First-principles data

free-standing AlN (100) thin film of 6 cation layers (body-centred tetragonal, P42/mnm), indexed on a 5.3 × 5.3 × 3.1 Å cell, 2×1 cell, with 2 HF taken up on each face per 33 Å² cell by one-shot HSE06 on r²SCAN+rVV10 orbitals and geometries (remark: not checked against measurements) -> surface energy per unit area (mean of both faces, relative to the crystal and free HF at 0 K) -1.12 J/m2, ΔE vs. bulk WZ (P63mc) + free HF at 0 K -124.1 meV per cation, energy of the parent crystal relative to bulk wurtzite (P63mc) 66.6 meV per cation, adsorption energy per HF relative to the bare film (negative if favorable) -2.846 eV
monoclinic HfO2 in P21/c, Zr on Hf's site next to interstitial N, charge +3, atom: Zr with 6 O at 1.99 to 2.31 Å and 1 N at 2.36 Å, part of the defect by DFT (r2SCAN) -> ground-state Bader charge of Zr 2.58 e
second transition state in the aqueous cleavage of the Si-O bond of Si(OH)3-OHf(OH)3 (a cluster model of a silicate of Hf) by H3PO4, 3 further explicit waters, etchant at 1 mol/L, associative path; at this point: H transfer by ωB97M-V/SMD//B3LYP-D4 -> Si–O(leaving group) Wiberg bond index 0.70, IAO partial charge of the central Si 1.87 e, IAO charge q(O) of the leaving atom -0.93 e
amorphous In-Ga mixed oxide with a molar In-to-Ga ratio of 2:1, Ga atom (bonded to 5 O; 3.65 Å from the defect) at interstitial H (charge +1; as a hydroxyl; nearest metals In at 2.6 Å, In at 2.8 Å, In at 2.8 Å, Ga at 3.3 Å and In at 3.6 Å) by HSE06 on r²SCAN geometries (remark: such values missed their lab check; a learned potential made the glass) -> ⁷¹Ga quadrupole coupling C_Q (eQV_zz/h) -17.3 MHz
A-La2O3, V_{O}–F_{O}, in its lowest form at each charge by DD-r²SCAN (remark: the spin is unsure; not checked against measurements) -> (-/2-) thermodynamic transition level above the valence band edge 5.44 eV, shift per unit pressure of the (-1/-2) defect level measured from the valence band edge, ET − EV 20 meV/GPa, d(EC − ET)/dp, -1/-2 level -17 meV/GPa
titanium nitride TiN in No. 225, atomic carbon adsorbed on the (100) surface, unreconstructed, with the step along [010], on the vicinal (501) surface with terraces 10.5 Å wide, one C per 8.4 Å of step, with C in the terrace's middle, bonded to 1 N of the terrace by DFT (PBEsol) (remark: converged only to about 0.04 eV) -> ΔΦ vs. clean surface, minimum of 2 distinct values 0.51 eV, work-function change relative to the clean surface, higher of 2 distinct values 0.60 eV
amorphous In-Ga-Zn oxide (In:Ga:Zn = 3:1:2), In atom (bonded to 6 O; 3.93 Å from the defect) (the higher in coupling of 2 such) at an O vacancy with one H 2.8 Å away (charge -1; as H on metal; the missing O was bonded to 2 In, 1 Ga and 1 Zn; the metals nearest to the vacant site are In at 1.5 Å, In at 2.1 Å, Zn at 2.2 Å, Ga at 2.2 Å and Ga at 3.4 Å) by DFT (r2SCAN) (remark: such values missed their lab check, which had only other elements; a learned potential made the glass; metals trap two of the electrons, and in HSE06 such forms are almost never as stable as charge +1) -> ¹¹⁵In NQCC (C_Q) 390 MHz, ηQ 0.89
zinc-blende GaP in No. 216, Mg_{Ga}–Cd_{Ga}, charge -1, spin 1/2, about Cs symmetry, nucleus: P with 4 Ga at 2.35 to 2.37 Å, 3.75 Å from the atom with the most spin, mean of 2 alike by DD-PBE0 on HSE06 geometries -> integrated spin magnetization in the atom's Voronoi volume 0.020 electrons
GaN(0001) surface with 3/4 ML OH and 1/4 ML H2O atop Ga, after substitution of Br for 8.6 OH per nm², 1.05 nm² cell by HSE06//r²SCAN+rVV10 (remark: a rebuilt layer, which a real surface needn't reach; the polar slab has an unscreened field; the starting surface has a lower form) -> HOMO level of the slab's upper half relative to vacuum -7.24 eV, conduction band minimum of the slab's upper half relative to vacuum -3.76 eV
hydroxylated (0001) surface of α-Al2O3 with a bridging OH density of 15.3 nm⁻², C atom (in a molecule with no bond to the surface; bonded to 3 C and Hf; one of 2 alike) of intact adsorbed Hf(MeCp)2Me(OMe), coverage 0.73 per nm² by HSE06 ΔSCF on r²SCAN+rVV10 geometries (remark: not checked against measurements) -> core-level C 1s binding-energy shift (relative to C bonded to 3 C and Hf in gaseous Hf(MeCp)2Me(OMe)) -0.86 eV
α-cristobalite SiO2(101) slab bearing 4.9 single silanols (≡Si-OH) per square nanometer of surface, band of the Si-O stretch of OH bonded to Si (the lower in wavenumber of 2 such; one mode per cell) at the reacting site after the step O-SiMe3* + ZnEt2 → O-ZnEt* + SiMe3Et (earlier: SiMe3(NMe2) binds at O-H and loses NMe2 as HNMe2), 1.6 nm² cell by rev-vdW-DF2 (remark: the product may have lower forms) -> mean length of the bonds involved in the stretch 1.650 Å
intermetallic AuAl2 in No. 225, vacancy-mediated migration of Ag, on Al's site, paired with a vacancy of Al by PBEsol on r²SCAN geometries (remark: not checked against measurements) -> binding energy of the solute–vacancy pair (positive values mean binding) 0.08 eV
gas-phase silylation reaction SiBr4 + SiH2Cl2 → SiHCl2SiBr3 + HBr by PBE0-D3(BJ)//ωB97X-D3(BJ) (remark: not checked against measurements) -> reaction enthalpy ΔHr (298 K) 66.7 kJ mol⁻¹
InP in P63mc, wurtzite structure, in shear on (10-10) along [-12-10], other stresses relaxed by DFT (r2SCAN) -> volume strain εV under 1.4% applied shear strain 0.0 %, volume strain εV under 3.5% applied shear strain 0.0 %, volume strain εV under 7% applied shear strain -0.1 %, volume strain εV under 10.5% applied shear strain -0.3 %, volume strain εV under 14% applied shear strain -0.6 %, volume strain εV under 17.5% applied shear strain -1.0 %
missing oxygen atom in amorphous In-Mg oxide with an In-to-Mg atomic ratio of 5:1, mean over sites, Fermi level at the conduction band minimum, against ½O2 by hybrid DFT (HSE06) (remark: a learned potential made the glass; not checked against measurements) -> ΔEf (charge +2) 2.18 eV
amorphous In-Ga-Zn oxide (In:Ga:Zn = 2:1:3), In atom (bonded to 5 O at 2.02 to 2.31 Å), defect-free, quenched sample 7 by HSE06 on r²SCAN geometries (remark: such values missed their lab check, which had only other elements; a learned potential made the glass) -> ¹¹⁵In NQCC (C_Q) -323 MHz
interstitial hydrogen near the interface between Al2O3 and Ge(001), 2.2 Å into the amorphous Al2O3 from interface 2, the lower (001) face of Ge against Al2O3, bonded to 1 O at charge +1, bonded to 1 O at charge -1 by TASK (remark: one site in one model; the H stays a proton, with its electrons on the stack's own atoms; the same calculation in HSE06 missed its lab check) -> U_eff (q = 0) -1.50 eV
Se on Si's site near the interface of pseudomorphic Si0.75Ge0.25 on Si(001), 2.0 Å into the Si from interface 1, at a site bonded to 4 Si, Fermi level at the VBM of Si0.75Ge0.25, against trigonal Se and Si by DFT (r2SCAN) (remark: one site in one model; not checked against measurements) -> ΔEf, charge state +2 1.19 eV, ΔEf, charge state +1 1.19 eV, ΔEf, charge state 0 1.54 eV
Al-doped CdTe (F-43m, 9.0×10²⁰ cm⁻³, 6.25% of Cd sites substituted), periodic array of neutral dopants, at the undoped r2SCAN+rVV10 lattice, no spin-orbit coupling by LAK on r²SCAN geometries (remark: not checked against measurements) -> doped-to-undoped band velocity ratio at the Fermi surface, corrected for supercell band folding 0.98, fraction of spectral weight remaining in the unfolded band at the Fermi surface (FS) 88 %, Al-derived fraction of the band at the Fermi level EF 7.2 %, wavefunction weight of the undoped band on the replaced atom at kF 3.4 %
titanium silicide TiSi2 in No. 70, randomly distributed substitutional Zr on Ti sites, 11.9 per 100 lattice sites, or 36% of the Ti sites by LDA on PBEsol geometries -> Fermi-level DOS per atom 0.38 states/(eV atom)
Nb(110) + 13.0 S/nm² (adsorbed on the bare surface), reaction H2S(g) → S(surface) + H2(g), 0.92 nm² cell by r²SCAN+rVV10 (remark: this method missed its lab check; a rebuilt layer, which a real surface needn't reach) -> coverage-averaged reaction energy, 0 → this coverage -2.73 eV
amorphous In-Ga-Zn oxide (In:Ga:Zn = 10:1:1), metal atom (of those within 4 Å) whose 1s level changes most at an O vacancy (charge +2) by r²SCAN ΔSCF (remark: not checked against measurements; a learned potential made the glass; without the cell's charged background, about 0.2 eV higher per unit of positive charge; some sites aren't minima in HSE06; some sites include a lasting rearrangement of the glass) -> mean In 3d core-level binding-energy shift over 26 In sites (relative to the In mean in the defect-free film) 0.35 eV, In 3d BE shift vs. the defect-free film's In mean (lowest of 26 In sites) -0.19 eV, Eb(In 3d, highest of 26 In sites) − Eb(In 3d, defect-free film mean) 0.96 eV, In 3d BE shift vs. the defect-free film's In mean (average of the 5 sites with 4 O as bonded neighbors) 0.54 eV, In 3d BE shift vs. the defect-free film's In mean (average of the 19 sites with 5 O as bonded neighbors) 0.29 eV, mean Zn 2p core-level binding-energy shift over 5 Zn sites (relative to the Zn mean in the defect-free film) 0.37 eV
anatase TiO2 in I41/amd, Co on Ti's site, net spin 3 μB at charge +2 and 2 μB at charge +1, in a metastable form at charge +2 by hybrid DFT (HSE06) (remark: the same atoms are lower as another defect; the host also self-traps holes; such energies were too low in their lab check) -> E_opt (vertical), hole photoionization to the valence band from charge +2 1.66 eV
RhCl(CO)2* → Rh(CO)2* + Cl* step on RhSi(011) with Si termination, MnP prototype, axes b < a < c, and 7.6 I per nm² preadsorbed, 1.58 nm² cell by harmonic transition-state theory on r²SCAN+rVV10//rev-vdW-DF2 (remark: the same calculation in rev-vdW-DF2 missed its lab check on clean surfaces' barriers; the saddle is mainly another motion than the bond's breaking; may be too fast, as any rise to the separated fragments isn't counted) -> decadic logarithm of the forward rate coefficient in s⁻¹ at 200 °C -1.4, decadic logarithm of the forward rate coefficient in s⁻¹ at 300 °C 0.9, decadic logarithm of the forward rate coefficient in s⁻¹ at 400 °C 2.5
interstitial O near the interface of SiO2 with the polar 4H-SiC faces, (0001) and (000-1), 7.2 Å into the 4H-SiC from interface 1, the Si face, (0001), of 4H-SiC against SiO2, bonded to 1 C + 2 Si at charge +2, bonded to 4 Si at charge -2, Fermi level at the VBM of 4H-SiC, against O2 molecules by hybrid DFT (HSE06) (remark: one site in one model; its depth differs with its charge; not checked against measurements) -> ΔEf, charge state +1 0.79 eV
product-side complex on the gas-phase ligand-exchange pathway from RhCl3 + SiH(CH3)3 to RhHCl2 + SiCl(CH3)3, singlet by PBE0-D3(BJ)//ωB97X-D3(BJ) (remark: not checked against measurements; a ground state's spin is unsure) -> relative enthalpy at 298 K (vs. separated reactants) -203.1 kJ mol⁻¹
otherwise clean Si0.5Ge0.5(001)-(2×1) strained to the Si lattice constant (−2.0%), reaction SnH2* → SnH* + H* (decomposition of an adsorbed fragment; the group's H moves to a surface Si atom that is two bonds from its site) bridging the two atoms of one dimer (Si and Si), 2.36 nm² cell by transition-state theory on RPBE//r²SCAN+rVV10 (remark: r2SCAN+rVV10 missed its lab check on barriers; may be too high, as neighbouring dimers tilt alike at a saddle; may include a dimer's change of tilt; one random arrangement of the alloy) -> common logarithm of the reaction rate constant over the barrier (s⁻¹) at T = 400 °C 10.1, common logarithm of the reaction rate constant over the barrier (s⁻¹) at T = 600 °C 10.7, common logarithm of the reaction rate constant over the barrier (s⁻¹) at T = 800 °C 11.1, common logarithm of the reaction rate constant over the barrier (s⁻¹) at T = 1000 °C 11.4
amorphous Ga-Zn mixed oxide with a molar Ga-to-Zn ratio of 2:1, O atom (bonded to 2 Ga and 1 Zn at 1.82 to 2.05 Å) (the lower in coupling of 2 such), defect-free, quenched sample 4 by HSE06 on r²SCAN geometries (remark: such values missed their lab check; a learned potential made the glass) -> ¹⁷O quadrupolar coupling constant C_Q 5.07 MHz
bis(ethylcyclopentadienyl)ruthenium on pristine molybdenum (110), coverage 0.89 per nm², intact by r²SCAN+rVV10 (remark: partly dissociated, with a bond stretched by over 18%) -> adsorbate net charge from Bader analysis -1.52 e
CH2C(O)CCHCHC/Pt(111) by rev-vdW-DF2 -> q_ads (Bader) -0.29 e, adsorption-induced work function change at a coverage of one adsorbate per 1.29 nm² -0.25 eV, highest-frequency harmonic mode of the adsorbate 3044 cm-1
amorphous SiOₓ with x = 1.75 (modelled as Si40O70), one HF molecule, at one cell's bottleneck, in a ring of 10 Si and 9 O atoms, centred 1.97 Å from the nearest atom of the undisturbed glass, closest contact H to O 1.49 Å by r²SCAN on r²SCAN+rVV10 geometries (remark: not checked against measurements; the glass is a bond-switching model) -> permeation energy barrier ΔE_perm (top of the easiest pathway through the glass, with the free gas as zero) 0.22 eV, migration energy Em (deepest site to the peak of the lowest-barrier path across the glass) 0.57 eV
Pca2₁ HfO2 with 6.25% Gd on cation sites, compensated by vacancies on 1.56% of O sites, (001) film at -3% biaxial strain, one quasi-random Hf30Gd2O63 cell, uniform polarization reversal with oxygen crossing the cation planes, through Pbcm by r²SCAN+rVV10 -> mean anion–cation relative displacement 0.688 Å, average dynamical charge per anion along the switching path -1.96 e